Simulation summary

the reaction MoH2Cp2* → MoH2(cyclo[CCHCHCHCH])(Cp)* + H* on Mo(321) precovered with 1.8 (Cp) per nm², 1.67 nm² cell / RPBE//rev-vdW-DF2 / ΔE$_{TS}$ relative to the clean surface (gas-phase reference for both): 1.91 eV
the reaction Ru(cymene)(tmm)* → Ru(cyclo[C(CH(CH3)2)CHCHC(CH2)CHCH])(tmm)* + H* on Ru(0001) precovered with 1.9 tmm per nm², 1.59 nm² cell, cymene: p-cymene, tmm: trimethylenemethane / optB88-vdW//rev-vdW-DF2 (remark: the same calculation in rev-vdW-DF2 missed its lab check on clean surfaces' barriers; the barrier may be too high, as the path starts above the reactants' lowest state; it binds differently on the clean surface) / ΔE$_{TS}$ relative to the clean surface (gas-phase reference for both): 1.16 eV
reaction Rh(acac)(cod)* → Rh(cod)* + acac* on Rh(111) precovered with 7.6 O per nm², 1.57 nm² cell, acac: acetylacetonate, cod: 1,5-cyclooctadiene / rev-vdW-DF2 (remark: this method missed its lab check on clean surfaces' barriers; the layer has a lower arrangement that the search missed; the layer rearranges into a higher form than its reference, and a lower one may exist; the search may have missed a lower arrangement of the layer; the clean surface's value is doubtful) / ΔE$_{TS}$ relative to the clean surface (gas-phase reference for both): 1.64 eV
CH$_3$OH* → CH$_2$OH* + H* on Ir(111) at a MeCp precoverage of 1.9 nm⁻², 1.61 nm² of surface per periodic cell / RPBE//rev-vdW-DF2 (remark: it binds differently on the clean surface; the clean surface's cell may differ in width) / ΔE$_{TS}$ relative to the clean surface (gas-phase reference for both): 0.41 eV